| formula | space group | system | observed | theory | result |
|---|---|---|---|---|---|
| zinc-blende AlAs | - | ε_biax = -3% in the (001) plane | unstrained AlAs (cubic, F-43m): band gap 2.16 eV (indirect) | GGA-PBEsol | calculated bandgap energy 1.08 eV |
| C7H8O2Te | P-1, no. 2 | under 2 GPa | - | HSE06+D3(BJ) | conduction-band effective mass 1.64 m_e |